DFT results

orthorhombic SrYAgSTe2 (space group Cmcm, no. 63)
functional: PET-MAD-S 1.6 (machine-learned potential)
Voigt–Reuss–Hill shear modulus: 26.70 GPa
isotropic Young's modulus in the Voigt–Reuss–Hill (VRH) scheme: 67.35 GPa
Hill-averaged Poisson ratio: 0.261
polycrystalline longitudinal sound velocity: 3.822 km s⁻¹
transverse elastic wave velocity in the polycrystal: 2.172 km s⁻¹
Debye characteristic temperature from elastic data: 236.9 K

orthorhombic Pb4F7I (space group Cmcm, no. 63), neutral Pb vacancy (V_Pb) (11-fold site), supercell of 24 atoms
functional: HSE06
remark: doubtful: the cell's symmetry or starting geometry may have kept it from a lower structure
computed max. energy gap near E_F: 2.357 eV
computed E_gap (HOMO-LUMO): 1.421 eV

cubic TiMo2Al (space group F-43m, no. 216)
functional: HSE06
electronic density of states near the Fermi level (within about 0.2 eV): 0.875 states/eV per atom
average Fermi velocity: 2.941 10⁵ m/s

tetragonal PdCu2In (space group P4/mmm, no. 123), Pt dopant on a Cu site (Pt_Cu), substituted fraction x = 1/16
functional: GAM
substitutional energy: -0.67 eV

tetragonal BeCN2 (space group I-4m2, no. 119)
functional: PET-MAD-S 1.6 (machine-learned potential)
V/N: 9.5 Å^3/atom

triclinic Au13Cu2 (space group P-1, no. 2)
functional: EAM (force field)
remark: without LO-TO splitting
highest phonon wavenumber at q = 0 (without LO–TO splitting): 159 cm⁻¹

tetragonal Sr4Mg3Ag (space group P4/mmm, no. 123), (1 1 0) surface, 5.7 Å thick film
functional: HSE06
computed electronic band gap: 0.00 eV

monoclinic CdHg4ZnS6 (space group Cm, no. 8)
functional: HISS
computed electronic band gap: 1.43 eV

tetragonal Ni3AuZn2 (space group P4/mmm, no. 123), (1 1 0) surface, 7.9 Å thick film
functional: GGA-PBEsol
work function φ: 4.94 eV

Ca3Ga2Ge2 (space group Immm), (010) surface, 8.9 Å film
functional: LDA
work function φ: 3.39 eV

trigonal Rh2NiZn3 (space group P-3m1, no. 164), (10-10) surface, 10.8 Å thick film
functional: MACE-MPA-0 (machine-learned potential)
surface energy σ: 1.76 J m⁻²

trigonal NbW3Se6Te2 (space group P3m1, no. 156), neutral W on the Te site (W_Te) (site 2 of 2), 36-atom cell, μ_i = μ_i(pure element)
functional: r²SCAN
remark: doubtful: it includes the strain energy of another functional's geometry
formation energy: 4.00 eV

Ti2CuAl3 (space group P3m1), neutral Al vacancy (site 2 of 3), 24-atom cell
functional: GGA-PBEsol
electronic density of states near the Fermi level (within about 0.4 eV): 0.704 states/eV per atom

trigonal CdZn2S2Te (space group P3m1, no. 156), neutral S vacancy (V_S) (next to 1 Cd and 3 Zn), supercell of 24 atoms
functional: HSE06
computed max. energy gap near E_F: 1.679 eV
computed E_gap (HOMO-LUMO): 1.679 eV

cubic ScRhZn4 (space group F-43m, no. 216), neutral Sc on the Rh site (Sc_Rh), supercell of 24 atoms
functional: TASK
remark: doubtful
total spin magnetic moment of the cell: 0.370 Bohr magnetons
largest on-site spin moment: 0.091 Bohr magnetons

hexagonal SrHOI (space group P63mc, no. 186)
functional: MACE-MPA-0 (machine-learned potential)
ΔH_f: -2.01 eV atom⁻¹

tetragonal Ca2GeSiN4 (space group I-4, no. 82), Ga dopant on a Si site (Ga_Si), substituted fraction x = 1/4
functional: SOGGA
remark: doubtful: it includes the strain energy of another functional's geometry
substitutional energy: 3.88 eV

hexagonal Pd6SiSb2 (space group P-62m, no. 189), (10-10) surface, 18.1 Å thick film
functional: MVS
work function φ: 4.76 eV

trigonal Zr5Te6 (space group P-3m1, no. 164), I dopant on a Te site (I_Te) (site 1 of 3), substituted fraction x = 1/18
functional: r²SCAN
substitutional energy: 0.71 eV

monoclinic Pd8Sn3Pb (space group Pm, no. 6)
functional: r²SCAN
remark: doubtful: it includes the strain energy of another functional's geometry
mixing enthalpy with respect to Pnma Pd2Sn and Pnma Pd2Pb: 5.557 meV per atom

tetragonal Mg4Sc3Ag (space group P4/mmm, no. 123)
functional: r²SCAN
ΔH_f: -0.08 eV atom⁻¹

monoclinic Au6Ag2Zn3 (space group C2/m, no. 12), (0 0 1) surface, 10.3 Å thick film
functional: r2SCAN+D4+SOC
electronic density of states near the Fermi level (within about 0.2 eV): 0.273 states/eV per atom

tetragonal Ti2NbZn3 (space group P4/mmm, no. 123), (1 1 0) surface, 6.0 Å thick film
functional: HISS+SOC
remark: doubtful: it includes the strain energy of another functional's geometry
surface energy σ: 2.13 J m⁻²

hexagonal NiZn2Al6 (space group P-62m, no. 189), (10-10) surface, 6.0 Å thick film
functional: PBEsol+DMFT
maximum PM-phase persistent d-shell moment: 0.043 Bohr magnetons
largest instantaneous d-electron local moment: 0.929 Bohr magnetons
quasiparticle mass enhancement: 1.015